DFT results

r2SCAN+rVV10 predicts that SiMe2Cl2 adsorbed on Ir(111), with a quarter layer of O in fcc hollows (2×2) (coverage 0.98 per nm², intact) (remark: not checked against measurements; at best metastable, as a reacted form is lower in r2SCAN+rVV10) has an adsorbate binding energy Eb (more negative = stronger binding) of -0.87 eV.

HSE06-D3//r2SCAN+rVV10 gives ZnMe2 adsorbed on bare α-Al2O3(0001) (coverage 0.73 per nm², intact) (remark: not checked against measurements; at best metastable, as a reacted form is lower in r2SCAN+rVV10) an adsorbate binding energy Eb (more negative = stronger binding) of -0.88 eV.

rev-vdW-DF2//r2SCAN+rVV10 predicts that Co(CO)3(NO) bound to hydroxylated monoclinic HfO2(-111), areal OH densities: terminal 2.3/nm², bridging 2.3/nm² (coverage 0.76 per nm², intact) (remark: not checked against measurements; a bond of the surface opens) has an adsorbate binding energy Eb (more negative = stronger binding) of -0.60 eV.

r2SCAN+rVV10//rev-vdW-DF2 predicts that CH3 adsorbed on Al/Ni-terminated NiAl(110) precovered with 6.4 CH per nm² (0.94 nm² cell) (remark: the same calculation in rev-vdW-DF2 missed its lab check on clean surfaces; the layer rearranges into a lower form than its reference) has an adsorption energy ΔE_ads (exothermic negative) of -1.74 eV and an E_ads − E_ads(clean surface), positive if weaker of -0.05 eV.

rev-vdW-DF2 predicts that PH3* on tetragonal MoSi2(110) (Mo/Si termination) (remark: this method missed its lab check) has an adsorption energy ΔE_ads (exothermic negative) of -1.55 eV.

rev-vdW-DF2 gives Al(hfac)(CH3)2 adsorbed on Cu(111) (hfac: hexafluoroacetylacetonate) (remark: this method missed its lab check) an adsorption energy ΔE_ads (exothermic negative) of -0.59 eV and a ΔEf (vs. Al(s), CH4(g), H2O(g), HF(g), H2(g)) of 8.57 eV.

r2SCAN+rVV10 predicts that SiMe3(OH) adsorbed on hydroxylated monoclinic ZrO2(-111), with 4.5 bridging OH per nm² (coverage 0.75 per nm², intact) (remark: not checked against measurements; at best metastable, as a reacted form is lower in r2SCAN+rVV10; a bond of the surface opens) has an adsorbate binding energy Eb (more negative = stronger binding) of -1.48 eV.

RPBE-D3//r2SCAN+rVV10 gives AlMe3 adsorbed on Si(111), with one CH3 on each top Si atom (coverage 0.87 per nm², intact) (remark: not checked against measurements; counts from the monomer, though the vapour can be largely dimers) an adsorbate binding energy Eb (more negative = stronger binding) of -0.41 eV.

RPA@PBEsol//r2SCAN+rVV10 gives TiCl4 on TiN(111) capped by 1 ML O in the N lattice sites of the next layer (coverage 1.08 per nm², intact) (remark: not checked against measurements; an idealized termination) an adsorbate binding energy Eb (more negative = stronger binding) of -0.41 eV.

ωB97M-V//r2SCAN+rVV10 predicts that the β-Si3N4(0001) surface bearing 6.0 NH2 and 6.0 NH per nm², with adsorbed SiCl4 (coverage 0.67 per nm², intact) (remark: not checked against measurements) has an adsorbate binding energy Eb (more negative = stronger binding) of -0.45 eV.

RPBE-D3//r2SCAN+rVV10 predicts that AlMe2(OiPr) adsorbed on AlN(0001), with NH2 on three in four of the top Al atoms and NH3 on the rest (coverage 1.00 per nm², intact) (remark: not checked against measurements; the slab has an unscreened polarization field; counts from the monomer, though the vapour can be largely dimers) has an adsorbate binding energy Eb (more negative = stronger binding) of -1.32 eV.

r2SCAN+rVV10 gives O3 on clean Pt(111) (coverage 0.94 per nm², intact) (remark: this method missed its lab check; at best metastable, as a reacted form is lower in r2SCAN+rVV10) an adsorbate binding energy Eb (more negative = stronger binding) of -2.21 eV.